Calculated properties

| crystal | symmetry | system | method | remark | result |
|---|---|---|---|---|---|
| clean Rh(111) surface | - | Al atom (bonded to N, and to 3 Rh of the surface) of intact adsorbed AlH3(NMe3), at a coverage of 1.01/nm² | RPBE ΔSCF on r²SCAN+rVV10 geometries | its lab check passed, but had no case like this; partly dissociated, with a bond stretched by over 18%; its calibration, in a metal, may not carry over | Al 2p3/2 core-level binding energy (CLBE, Fermi-level reference, aligned to one measured peak) 73.35 eV |
| gas-phase reaction Si(CH3)2(N(CH3)2)2 + Si(OH)(CH3)(OSiH3)2 → Si(CH3)(OSiH3)2(OSi(CH3)2(N(CH3)2)) + HN(CH3)2 | - | second reactant: a molecular model of a silanol beside a methyl; surface modeled: a low-k organosilicate | transition-state theory with Eckart tunneling on PW6B95-D3(BJ)//ωB97X-D3(BJ) | not checked against measurements; part of the path wasn't followed, so the barrier may be higher | log10(k∞/cm³ molecule⁻¹ s⁻¹) at 400 °C -20.5 |
| HfO2(-111) (monoclinic, fluorinated, F coverage 18.3 nm⁻²) | - | C atom (bonded to 3 H and In; one of 2 alike) of intact adsorbed InMe3, at a coverage of 0.76/nm² | r²SCAN+rVV10 | the surface is metastable, as it has a lower form; partly dissociated, with a bond stretched by over 18%; at best metastable, as a reacted form is lower; a bond of the surface opens | d_C-H 1.09 Å; d_C-In 2.12 Å; height along the surface normal, measured from the adsorbate-free slab's topmost heavy atom 1.9 Å |
| Ta2C | P-3m1, No. 164 | Ir diffusing by the vacancy mechanism, on the Ta sublattice, in a pair with one Ta vacancy | optB86b-vdW on r²SCAN geometries | the same calculation in r2SCAN missed its lab check | activation energy of diffusion at a fixed vacancy concentration 1.92 eV |
| α-cristobalite SiO2(101) surface with 4.9 single silanol groups per nm² | - | band of the bend of OH bonded to Al (mixed with the motion of the slab's own bonds; the lower in wavenumber of 2 such; one mode per cell) at the reacting site before the step Al-O-H* + Hf(NMe2)4 → Al-O-Hf(NMe2)3* + HNMe2 (earlier: AlMe3 monomer binds at O-H and loses Me as CH4, then H2O replaces the grafted group's Me with OH, releasing CH4 (twice)), slab model with a cell area of 1.6 nm² | GGA-PBEsol | not checked against measurements; less sure, as it couples to atoms that were held | IR intensity per cell with the field normal to the surface 1.6 km/mol |
| WO3 | P21/c, No. 14 | Ir at the W position | HSE06 | - | free-to-bound emission linewidth at 300 K (electron capture in charge state 0) 0.63 eV |
| Cl/Al(110) at a coverage of 6.7 atoms/nm² | - | recoil ejection of Cl from the surface, 0.90 nm² slab at 0 K, outermost Cl with 1 bond to substrate Al, launched at 4.793 eV along the outward normal, single run | r²SCAN molecular dynamics | - | local magnetic moment in the atomic spheres of the Cl at 10.3 fs 0.00 μB; local magnetic moment in the atomic spheres of the Cl at 22.6 fs 0.00 μB; local magnetic moment in the atomic spheres of the Cl at 37.05 fs 0.00 μB; local magnetic moment in the atomic spheres of the Cl at 51.19 fs 0.00 μB; local magnetic moment in the atomic spheres of the Cl at 71.23 fs 0.00 μB; local magnetic moment in the atomic spheres of the Cl at 94.31 fs 0.31 μB |
| luzonite-type Ga3AlAs4 | - | vanadium at the Al position, alloy with an ordered atomic arrangement | HSE06 | this method missed its lab check on levels | E_ZPL (hole capture, initial charge -1) 1.36 eV; E_rel (h⁺ capture at q = -1) 0.17 eV; average phonon energy for hole capture in charge state -1 22 meV; lower limit on the Huang–Rhys factor for hole capture by a center of charge -1 7.7; classical energy barrier for hole capture by multiphonon emission at charge -1 2.07 eV; PL band maximum ħω_max for radiative capture of a VBM hole in charge state -1 1.19 eV |
| elementary step *SiBr2Cl → *SiBr2 + *Cl over Sc/Si-terminated ScSi(010) (lattice parameters ordered c < a < b) | - | - | rev-vdW-DF2 | this method missed its lab check; the barrier may be too low, as DFT didn't follow the whole path | energy barrier for the surface reaction from the adsorbed initial state 0.10 eV |
| gas-phase ion-pair formation e⁻ + PdMe2(PMe3) → PdMe(PMe3)⁺ + CH3⁻ + e⁻ | - | - | ωB97M-V//ωB97X-D3(BJ) | not checked against measurements | 0 K thermochemical threshold energy 7.71 eV |
| the aqueous equilibrium [Cd(H2O)7]²⁺ + C10H12N2O8⁴⁻ ⇌ [Cd(C10H12N2O8)(H2O)]²⁻ + 6 H2O | - | ligand, in any protonation state: ethylenediaminetetraacetate | PBE0-D3(BJ)/SMD//B3LYP-D4 with no outer waters | the same calculation in ωB97M-V/SMD missed its lab check; the method's mean absolute error on like measurements is 10.0 log units | log10 of the association constant at 25 °C 42.2 |
| bare α-Al2O3(1-102) slab | - | ordered monolayer of the thiol C6H6S (R-SH → RS* + H*, R = phenyl, H* on a surface anion), 2.74 molecules/nm², 2 per cell | BEEF-vdW on rev-vdW-DF2 geometries | this kind of calculation missed its lab check; such changes were mostly too negative | vacuum level shift ΔE_vac on coating, excluding band bending 0.08 eV |
| short-circuited capacitor of tetragonal P4mm BaTiO3(001) with VN(001) electrodes | - | 16 cation planes thick, ending in TiO2 below and BaO above, rock-salt VN strained to fit the film, abrupt single-domain model, at the bottom electrode | PBEsol with a finer k-mesh on r²SCAN+rVV10 geometries | the same calculation in r2SCAN+rVV10 missed its lab check; carriers spilled into the film in r2SCAN+rVV10, so barriers and fields reflect a pinned band edge, not the interface; includes any change in the interface's bonding | Φn(P away from electrode) − Φn(P toward electrode) -0.07 eV |
| an extra Rh atom in amorphous Ta2O5 | - | charge -1, mean over cells' lowest sites | r²SCAN | a learned potential made the glass | Rh Bader charge -0.05 e; net spin magnetization 0.0 μB |
| TaN | P-62m, No. 189 | Bi at the N position, chemical potentials bounded by the elemental phases or spontaneous vacancy formation, competing compounds not considered | r²SCAN | not checked against measurements; may not be converged with the cell's size | solution energy of Bi under Ta-rich conditions, relative to bulk Bi 10.66 eV; solution energy of Bi under N-rich conditions, relative to bulk Bi 13.36 eV |
| InP | F-43m | ordered alloy with C on 1 of 8 P sites, neutral In8P7C cell of symmetry F-43m, in shear on (111) along [11-2], other stresses relaxed | r²SCAN | - | volumetric strain at a shear strain of 21% -1.5 %; volumetric strain at a shear strain of 24.5% -2.1 %; volumetric strain at a shear strain of 28% -2.8 %; volumetric strain at a shear strain of 31.5% -3.5 %; volumetric strain at a shear strain of 35% -4.4 %; volumetric strain at a shear strain of 36.8% -4.9 % |
| SiH3Cl* → SiH3* + Cl* on Br-precovered, Si-terminated Mo3Si(110) (7.4 Br/nm²) | - | periodic surface cell of 1.35 square nanometres | optB88-vdW//rev-vdW-DF2 | the same calculation in rev-vdW-DF2 missed its lab check on clean surfaces' barriers; the layer rearranges into a higher form than its reference, and a lower one may exist; an adsorbed state may be short-lived | reverse activation energy relative to the separately adsorbed products 0.08 eV |
| amorphous In-Ga oxide (In:Ga = 1:2) | - | Ga atom (bonded to 4 O; 2.40 Å from the defect) at interstitial H (charge -1; as a hydroxyl; nearest metals Ga at 2.4 Å, Ga at 2.4 Å, Ga at 2.5 Å, Ga at 2.7 Å and In at 2.9 Å) | HSE06 on r²SCAN geometries | such values missed their lab check; a learned potential made the glass; metals trap two of the electrons, and in HSE06 such forms are almost never as stable as charge +1; includes a lasting rearrangement of the glass; the sign means little, as η is near 1 | ⁷¹Ga quadrupole coupling C_Q (eQV_zz/h) -13.8 MHz |
| the reaction BH2OC(CF3)(CHC(CF3)(O))* → hfac* + BH2* on Cu(111) | - | hfac: hexafluoroacetylacetonate | optB88-vdW//rev-vdW-DF2 | the same calculation in rev-vdW-DF2 missed its lab check; a lower, chelated state may have been missed | energy barrier for the surface reaction from the adsorbed initial state 0.81 eV |
| 3C-SiC | F-43m | interstitial C, net spin 0 μB at charge +2 and 1 μB at charge +1 | HISS + one-dimensional multiphonon theory with HSE06 coupling | the carrier changes its orbital on the way; such values missed their lab check badly, and real capture can be far faster | hole capture cross section by direct multiphonon emission at 300 K for the defect in charge state +1 1e-19 cm² |
| BN | F-43m | C on B's site, net spin 1 μB at charge 0 and 0 μB at charge -1 | DD-r²SCAN | one charge is never the lowest (negative U); such values missed their lab check | vertical excitation energy from the defect level to the CBM, initial charge state -1 4.54 eV; Eem for hole capture at q = -1 (vertical, if radiative) 2.14 eV |
| In-Ga-O in the amorphous phase (In:Ga at. ratio 2:1) | - | O atom (bonded to 3 In; 3.23 Å from the defect) at an O vacancy with one H 2.6 Å away (charge -1; as H on metal; the missing O was bonded to 3 In and 1 Ga; the metals nearest to the vacant site are In at 1.7 Å, Ga at 2.2 Å, In at 2.2 Å, Ga at 2.5 Å and Ga at 3.5 Å) | LAK on r²SCAN geometries | such values missed their lab check; a learned potential made the glass; metals trap two of the electrons, and in HSE06 such forms are almost never as stable as charge +1 | ¹⁷O quadrupole coupling C_Q (eQV_zz/h) 4.60 MHz |
| wurtzite AlN | P63mc | S on N's site next to a vacancy of Al, net spin 3 μB at charge +1 and 2 μB at charge 0 | DD-r²SCAN | the spin is unsure; such values missed their lab check | lattice relaxation energy in charge state +1, starting from the relaxed structure of charge state 0 0.85 eV; Huang–Rhys factor in charge state +1, starting from the geometry of charge state 0 12; effective vibrational energy ħΩ of the charge +1 state along the +1/0 configuration coordinate 62 meV; lattice relaxation energy in charge state 0, starting from the relaxed structure of charge state +1 0.84 eV; Huang–Rhys factor in charge state 0, starting from the geometry of charge state +1 12; effective vibrational energy ħΩ of the charge 0 state along the +1/0 configuration coordinate 65 meV |
| first-order saddle point on the gas-phase protolysis pathway from ZrCl3I + HI to ZrCl2I2 + HCl | - | on the singlet potential energy surface | ωB97X-D3(BJ) | - | imaginary frequency magnitude 472 1/cm; overall charge on the first reactant's atoms by Hirshfeld (stockholder) partitioning -0.06 e |